Within r2SCAN+U, monoclinic TaW<sub>3</sub>O<sub>12</sub>(NO<sub>2</sub>) (C2) is found to have a net magnetic moment of 0.00 μB/atom.